Computed values

Within HISS, F occupying the oxygen site in amorphous 2:1:1 In-Ga-Zn oxide (at an O site originally bonded to Ga at 1.83 Å, Ga at 1.88 Å, In at 2.12 Å) (remark: a learned potential made the glass; not checked against measurements; one site in one model) is found to have a Fermi level, counted upwards from the conduction band minimum, at which the ion takes two electrons and parts into a neutral O vacancy and a distant ion (charge +1) of 0.28 eV.

O-site F in amorphous In-Ga mixed oxide ([In]:[Ga] = 1:1) (at an O site originally bonded to Ga at 1.84 Å, Ga at 1.86 Å, In at 2.08 Å) was studied in HSE06 (remark: a learned potential made the glass; not checked against measurements; one site in one model), where its Fermi level, counted upwards from the conduction band minimum, at which the ion takes two electrons and parts into a neutral O vacancy and a distant ion (charge +1) equals 0.68 eV.

O-site Cl in amorphous In-Zn mixed oxide ([In]:[Zn] = 5:1) (at an O site originally bonded to In at 2.04 Å, In at 2.11 Å, In at 2.15 Å) was studied in HISS (remark: a learned potential made the glass; not checked against measurements; one site in one model), where its Fermi level, counted upwards from the conduction band minimum, at which the ion takes two electrons and parts into a neutral O vacancy and a distant ion (charge +1) equals 0.66 eV.

Within DD-PBE0, O-site F in amorphous In-Zn mixed oxide ([In]:[Zn] = 1:1) (at an O site originally bonded to Zn at 1.86 Å, Zn at 1.88 Å, In at 2.07 Å) (remark: a learned potential made the glass; not checked against measurements; one site in one model) is found to have a Fermi level, counted upwards from the conduction band minimum, at which the ion takes two electrons and parts into a neutral O vacancy and a distant ion (charge +1) of 0.18 eV.

Cl on O's site in amorphous In-Ga-Zn oxide (In:Ga:Zn = 1:2:1) (at an O site originally bonded to Ga at 1.84 Å, Ga at 1.93 Å, In at 2.10 Å, Zn at 2.30 Å) was studied in HSE06 (relaxed in HSE06) (remark: a learned potential made the glass; not checked against measurements; one site in one model; includes a lasting rearrangement of the glass), where its Fermi level, counted upwards from the conduction band minimum, at which the ion takes two electrons and parts into a neutral O vacancy and a distant ion (charge +1) equals 0.37 eV.

Cl occupying the oxygen site in amorphous 1:3:2 In-Ga-Zn oxide (at an O site originally bonded to Ga at 1.82 Å, Zn at 1.99 Å, Zn at 2.00 Å, Zn at 2.02 Å) was studied in DD-PBE0 (remark: a learned potential made the glass; not checked against measurements; one site in one model), where its Fermi level, counted upwards from the conduction band minimum, at which the ion takes two electrons and parts into a neutral O vacancy and a distant ion (charge +1) equals -0.54 eV.

F occupying the oxygen site in amorphous 4:2:3 In-Ga-Zn oxide (at an O site originally bonded to Ga at 1.85 Å, In at 2.09 Å, In at 2.14 Å) was studied in HSE06 (remark: a learned potential made the glass; not checked against measurements; one site in one model), where its Fermi level, counted upwards from the conduction band minimum, at which the ion takes two electrons and parts into a neutral O vacancy and a distant ion (charge +1) equals 0.84 eV.

Within HSE06 (relaxed in HSE06), Cl occupying the oxygen site in amorphous 1:1:4 In-Ga-Zn oxide (at an O site originally bonded to Ga at 1.84 Å, Zn at 1.99 Å, In at 2.18 Å, Zn at 2.25 Å) (remark: a learned potential made the glass; not checked against measurements; one site in one model) is found to have a Fermi level, counted upwards from the conduction band minimum, at which the ion takes two electrons and parts into a neutral O vacancy and a distant ion (charge +1) of 0.13 eV.

Within DD-PBE0, F on O's site in amorphous InGaZnO4 (cooled at 270 K/ps) (at an O site originally bonded to Ga at 1.82 Å, In at 2.14 Å, In at 2.32 Å) (remark: a learned potential made the glass; not checked against measurements; one site in one model) is found to have a Fermi level, counted upwards from the conduction band minimum, at which the ion takes two electrons and parts into a neutral O vacancy and a distant ion (charge +1) of 0.03 eV.

O-site F in amorphous Ga-Zn mixed oxide ([Ga]:[Zn] = 1:5) (mean over 4 sites with 1 Ga + 3 Zn around the replaced O) was studied in HSE06 (remark: a learned potential made the glass; not checked against measurements), where its Fermi level, counted upwards from the conduction band minimum, at which the ion takes two electrons and parts into a neutral O vacancy and a distant ion (charge +1) equals 0.27 eV.

Within DD-PBE0, F occupying the oxygen site in amorphous 3:1:1 In-Ga-Zn oxide (at an O site originally bonded to Ga at 1.83 Å, In at 2.07 Å, In at 2.20 Å) (remark: a learned potential made the glass; not checked against measurements; one site in one model) is found to have a Fermi level, counted upwards from the conduction band minimum, at which the ion takes two electrons and parts into a neutral O vacancy and a distant ion (charge +1) of 0.14 eV.

F occupying the oxygen site in amorphous 10:1:1 In-Ga-Zn oxide (at an O site originally bonded to Ga at 1.84 Å, In at 2.04 Å, In at 2.14 Å) was studied in HSE06 (remark: a learned potential made the glass; not checked against measurements; one site in one model), where its Fermi level, counted upwards from the conduction band minimum, at which the ion takes two electrons and parts into a neutral O vacancy and a distant ion (charge +1) equals 0.44 eV.

Within r²SCAN, F_O in a-Ga$_{2}$O$_{3}$ (at an O site originally bonded to Ga at 1.82 Å, Ga at 1.84 Å, Ga at 1.89 Å) (remark: a learned potential made the glass; not checked against measurements; one site in one model) is found to have a Fermi level, counted upwards from the conduction band minimum, at which the ion takes two electrons and parts into a neutral O vacancy and a distant ion (charge +1) of 0.05 eV.

O-site F in amorphous Ga-Zn mixed oxide ([Ga]:[Zn] = 5:1) (at an O site originally bonded to Ga at 1.84 Å, Ga at 1.86 Å, Zn at 2.03 Å) was studied in HSE06 (remark: a learned potential made the glass; not checked against measurements; one site in one model; it settled at another place or with other bonds), where its Fermi level, counted upwards from the conduction band minimum, at which the ion takes two electrons and parts into a neutral O vacancy and a distant ion (charge +1) equals -0.12 eV.

Within HISS, O-site Cl in amorphous In-Ga mixed oxide ([In]:[Ga] = 3:1) (at an O site originally bonded to Ga at 1.81 Å, Ga at 1.99 Å, In at 2.10 Å) (remark: a learned potential made the glass; not checked against measurements; one site in one model) is found to have a Fermi level, counted upwards from the conduction band minimum, at which the ion takes two electrons and parts into a neutral O vacancy and a distant ion (charge +1) of 0.24 eV.

Cl occupying the oxygen site in amorphous 5:1:6 In-Ga-Zn oxide (at an O site originally bonded to Zn at 1.94 Å, Zn at 1.97 Å, Zn at 2.03 Å, In at 2.10 Å) was studied in DD-PBE0 (remark: a learned potential made the glass; not checked against measurements; one site in one model; includes a lasting rearrangement of the glass), where its Fermi level, counted upwards from the conduction band minimum, at which the ion takes two electrons and parts into a neutral O vacancy and a distant ion (charge +1) equals 0.75 eV.